Within HSE06 hybrid DFT, a neutral Ga vacancy (site 3 of 3) in Ir6CoGa5 (space group Immm) (24-atom cell, from the pure elements) (remark: doubtful: it includes the strain energy of another functional's geometry) is found to have a defect formation energy of 2.69 eV.
Within HSE06 hybrid DFT, ordered Ga₀.₂Al₀.₈As(100) (space group I-4m2) (slab thickness = 4.0 Å) is found to have a theoretical band gap of 2.56 eV.